Compound	Symmetry	observed	Method	Remark	Formation energy [eV per atom]
Ba4BiITe2	No. 139	-	PET-OMAD-S (machine-learned potential)	-	-1.55
Ti4Ru3Ag	Pmmm	-	MS0	doubtful: it includes the strain energy of another functional's geometry	-0.59
B2NP	No. 122	-	vdW-DF2	-	-0.37
CoNiSi2Zr	No. 119	-	DFT (PBEsol)	-	-0.87
AlNbTa	No. 107	-	WC	doubtful: it includes the strain energy of another functional's geometry	-0.13
CrRh3	No. 221	-	rVV10	-	-0.10
SrCaAuAg	Amm2	-	DFT (r2SCAN)	-	-0.56
BaPtSi3	No. 107	-	SevenNet-l3i5 (machine-learned potential)	-	-0.61
HfTaPd10	C2/m	-	hybrid DFT (HSE06)	-	-0.66
Al2PBi	Pmc21	-	r²SCAN+SOC	doubtful: it includes the strain energy of another functional's geometry	-0.27
Cd7S2Se2Te3	No. 160	-	PBEsol+D3(BJ)	doubtful: it includes the strain energy of another functional's geometry	-0.38
Mg4RhCu	I422	-	hybrid DFT (HSE06)	-	-0.35
In2Pd	No. 140	-	PET-MAD-S 1.6 (machine-learned potential)	-	-0.42
Be2Cd2S3Se	No. 25	-	PET-OMat-S (machine-learned potential)	-	-0.73
AuTa3Zn2	No. 123	-	DFT (r2SCAN)	-	-0.05
LaRuC2	Amm2	-	BEEF-vdW	doubtful: it includes the strain energy of another functional's geometry	-0.22
GeIrMgSc	No. 216	-	DFT-LDA	-	-0.57
Ag2PbS2Se2Zr	No. 5	-	DFT (PBEsol)	-	-0.58
Be2Zn3Se5	R3m	-	rSCAN	doubtful: it includes the strain energy of another functional's geometry	-0.84
CuMgPtTi	No. 216	-	WC	-	-0.52
As2Ga3InN2	No. 156	-	PET-OMat-S (machine-learned potential)	-	0.01
Ge3Pd4Si	No. 25	-	hybrid DFT (HSE06)	-	0.31
AlCa2O6Ta	No. 225	-	DFT (r2SCAN)	-	-3.31
PdPtH6	R-3	-	DFT (PBEsol)	-	0.03
BaSr3Cl4Br4	I4mm	-	SG4	doubtful: it includes the strain energy of another functional's geometry	-2.31
CTa2	No. 227	CTa2 (P-3m1): formation enthalpy -202.92 kJ/mol (298 K)	optB88-vdW	doubtful: it includes the strain energy of another functional's geometry	-0.51
PdPtSrZn	No. 160	-	DFT (PBEsol)	-	-0.59
Ti2AlN	P63/mmc	-	r²SCAN+rVV10	-	-1.34
HfSe3	No. 11	-	rVV10	-	-0.95
AgCu3V6	No. 38	-	DFT (r2SCAN)	-	0.08
TaMoCSe2	P3m1	-	DFT-LDA	-	-0.62
AgCuO2	No. 12	-	DFT-LDA	doubtful: it includes the strain energy of another functional's geometry	-0.56